Calculated properties

cubic antiperovskite Ca3AuN
functional: HSE12s
calculated energy band gap: 0.00 eV

YZn2Ga2 (space group Fmmm)
functional: r²SCAN
a: 5.746 Å
cell parameter along the b axis: 5.783 Å
cell length c: 10.78 Å
density ρ: 6.660 g cm⁻³
nearest-neighbor distance averaged over all atoms: 2.582 Å
average distance between Ga and its 4 nearest neighbours: 2.538 Å

InAl4BP6 (space group P3m1)
functional: LDA+SOC
remark: doubtful: it includes the strain energy of another functional's geometry
formation energy: -0.33 eV/atom

CoNiCuAl2 (space group P3m1)
functional: r2SCAN-L
N(E) within ~0.2 eV of EF: 0.572 states/eV per atom